- CaZrV2O8 (I-4m2): HSE06 aa component of the lattice thermal conductivity tensor at 300 K (phonon Boltzmann equation, DFT-HSE06) 4.62 W/(m K), lattice contribution to the thermal conductivity along b at 300 K (Boltzmann transport, HSE06 hybrid functional) 4.62 W/(m K), HSE06 κ_ph(300 K) along the crystallographic c axis from the Peierls–Boltzmann equation 6.46 W/(m K), phonon mean free path at 50% cumulative lattice thermal conductivity at 300 K (BTE, HSE06) 13.4 nm, isotopically pure mean κ_L at 300 K (HSE06, BTE) 5.25 W/(m K), relative contribution of four-phonon processes to the scattering of heat-carrying modes at 300 K, from the Boltzmann transport equation with HSE06 8.6 %
- Mn4Nb2O9 (#165): HSE06 (remark: without scattering by spins) aa component of the lattice thermal conductivity tensor at 300 K (phonon Boltzmann equation, DFT-HSE06) 3.51 W/(m K), lattice contribution to the thermal conductivity along b at 300 K (Boltzmann transport, HSE06 hybrid functional) 3.51 W/(m K), HSE06 κ_ph(300 K) along the crystallographic c axis from the Peierls–Boltzmann equation 4.39 W/(m K), isotopically pure mean κ_L at 300 K (HSE06, BTE) 3.81 W/(m K), lattice thermal conductivity along the most conductive direction at 300 K from the Boltzmann transport equation with HSE06 4.39 W/(m K)
- geikielite (MgTiO3) (R-3): HSE06 aa component of the lattice thermal conductivity tensor at 300 K (phonon Boltzmann equation, DFT-HSE06) 11.48 W/(m K), lattice contribution to the thermal conductivity along b at 300 K (Boltzmann transport, HSE06 hybrid functional) 11.48 W/(m K), HSE06 κ_ph(300 K) along the crystallographic c axis from the Peierls–Boltzmann equation 10.48 W/(m K), phonon mean free path at 50% cumulative lattice thermal conductivity at 300 K (BTE, HSE06) 43.8 nm, isotopically pure mean κ_L at 300 K (HSE06, BTE) 11.27 W/(m K), relative contribution of four-phonon processes to the scattering of heat-carrying modes at 300 K, from the Boltzmann transport equation with HSE06 4.4 %; vs measured: thermal conductivity = 6.7 W/(m K) (ceramic, 298 K, 1.7% porosity)
- BiInTe2 (#166): HSE06 (remark: without scattering by electrons) aa component of the lattice thermal conductivity tensor at 300 K (phonon Boltzmann equation, DFT-HSE06) 1.05 W/(m K), lattice contribution to the thermal conductivity along b at 300 K (Boltzmann transport, HSE06 hybrid functional) 1.05 W/(m K), HSE06 κ_ph(300 K) along the crystallographic c axis from the Peierls–Boltzmann equation 0.75 W/(m K), isotopically pure mean κ_L at 300 K (HSE06, BTE) 0.95 W/(m K), lattice thermal conductivity along the most conductive direction at 300 K from the Boltzmann transport equation with HSE06 1.05 W/(m K)
- Ba2Sc2O5 (#55): HSE06 aa component of the lattice thermal conductivity tensor at 300 K (phonon Boltzmann equation, DFT-HSE06) 4.27 W/(m K), lattice contribution to the thermal conductivity along b at 300 K (Boltzmann transport, HSE06 hybrid functional) 3.44 W/(m K), HSE06 κ_ph(300 K) along the crystallographic c axis from the Peierls–Boltzmann equation 3.54 W/(m K), phonon mean free path at 50% cumulative lattice thermal conductivity at 300 K (BTE, HSE06) 21.1 nm, isotopically pure mean κ_L at 300 K (HSE06, BTE) 3.76 W/(m K), relative contribution of four-phonon processes to the scattering of heat-carrying modes at 300 K, from the Boltzmann transport equation with HSE06 6.2 %
- ZnMnTi2O6 (#146): HSE06 (remark: without scattering by spins) aa component of the lattice thermal conductivity tensor at 300 K (phonon Boltzmann equation, DFT-HSE06) 5.65 W/(m K), lattice contribution to the thermal conductivity along b at 300 K (Boltzmann transport, HSE06 hybrid functional) 5.65 W/(m K), HSE06 κ_ph(300 K) along the crystallographic c axis from the Peierls–Boltzmann equation 4.42 W/(m K), isotopically pure mean κ_L at 300 K (HSE06, BTE) 5.26 W/(m K), lattice thermal conductivity along the most conductive direction at 300 K from the Boltzmann transport equation with HSE06 5.65 W/(m K)
- elpasolite Rb2NaGaF6: HSE06 aa component of the lattice thermal conductivity tensor at 300 K (phonon Boltzmann equation, DFT-HSE06) 2.02 W/(m K), lattice contribution to the thermal conductivity along b at 300 K (Boltzmann transport, HSE06 hybrid functional) 2.02 W/(m K), HSE06 κ_ph(300 K) along the crystallographic c axis from the Peierls–Boltzmann equation 2.02 W/(m K), phonon mean free path at 50% cumulative lattice thermal conductivity at 300 K (BTE, HSE06) 19.1 nm, isotopically pure mean κ_L at 300 K (HSE06, BTE) 2.02 W/(m K), relative contribution of four-phonon processes to the scattering of heat-carrying modes at 300 K, from the Boltzmann transport equation with HSE06 24.0 %
- YZnAsO (#129): HSE06 aa component of the lattice thermal conductivity tensor at 300 K (phonon Boltzmann equation, DFT-HSE06) 6.55 W/(m K), lattice contribution to the thermal conductivity along b at 300 K (Boltzmann transport, HSE06 hybrid functional) 6.55 W/(m K), HSE06 κ_ph(300 K) along the crystallographic c axis from the Peierls–Boltzmann equation 2.90 W/(m K), phonon mean free path at 50% cumulative lattice thermal conductivity at 300 K (BTE, HSE06) 16.2 nm, isotopically pure mean κ_L at 300 K (HSE06, BTE) 5.36 W/(m K), relative contribution of four-phonon processes to the scattering of heat-carrying modes at 300 K, from the Boltzmann transport equation with HSE06 7.9 %
- Cd4TeS3 (#160): HSE06 aa component of the lattice thermal conductivity tensor at 300 K (phonon Boltzmann equation, DFT-HSE06) 5.70 W/(m K), lattice contribution to the thermal conductivity along b at 300 K (Boltzmann transport, HSE06 hybrid functional) 5.70 W/(m K), HSE06 κ_ph(300 K) along the crystallographic c axis from the Peierls–Boltzmann equation 4.66 W/(m K), phonon mean free path at 50% cumulative lattice thermal conductivity at 300 K (BTE, HSE06) 76.5 nm, isotopically pure mean κ_L at 300 K (HSE06, BTE) 5.50 W/(m K), Γ_4ph/Γ_total of heat-carrying phonons (HSE06, 300 K) 26.4 %
- GaSi3C3N (#6): HSE06 aa component of the lattice thermal conductivity tensor at 300 K (phonon Boltzmann equation, DFT-HSE06) 153.97 W/(m K), lattice contribution to the thermal conductivity along b at 300 K (Boltzmann transport, HSE06 hybrid functional) 199.63 W/(m K), HSE06 κ_ph(300 K) along the crystallographic c axis from the Peierls–Boltzmann equation 154.22 W/(m K), phonon mean free path at 50% cumulative lattice thermal conductivity at 300 K (BTE, HSE06) 898.1 nm, isotopically pure mean κ_L at 300 K (HSE06, BTE) 181.85 W/(m K), relative contribution of four-phonon processes to the scattering of heat-carrying modes at 300 K, from the Boltzmann transport equation with HSE06 1.7 %
- gasparite-(La) (lanthanum orthoarsenate): HSE06 aa component of the lattice thermal conductivity tensor at 300 K (phonon Boltzmann equation, DFT-HSE06) 2.76 W/(m K), lattice contribution to the thermal conductivity along b at 300 K (Boltzmann transport, HSE06 hybrid functional) 2.32 W/(m K), HSE06 κ_ph(300 K) along the crystallographic c axis from the Peierls–Boltzmann equation 2.53 W/(m K), phonon mean free path at 50% cumulative lattice thermal conductivity at 300 K (BTE, HSE06) 12.1 nm, isotopically pure mean κ_L at 300 K (HSE06, BTE) 2.45 W/(m K), relative contribution of four-phonon processes to the scattering of heat-carrying modes at 300 K, from the Boltzmann transport equation with HSE06 10.2 %
- Hf2(CN2)N2 (P-3m1): HSE06 aa component of the lattice thermal conductivity tensor at 300 K (phonon Boltzmann equation, DFT-HSE06) 3.29 W/(m K), lattice contribution to the thermal conductivity along b at 300 K (Boltzmann transport, HSE06 hybrid functional) 3.29 W/(m K), HSE06 κ_ph(300 K) along the crystallographic c axis from the Peierls–Boltzmann equation 3.27 W/(m K), phonon mean free path at 50% cumulative lattice thermal conductivity at 300 K (BTE, HSE06) 7.7 nm, isotopically pure mean κ_L at 300 K (HSE06, BTE) 3.29 W/(m K), relative contribution of four-phonon processes to the scattering of heat-carrying modes at 300 K, from the Boltzmann transport equation with HSE06 23.7 %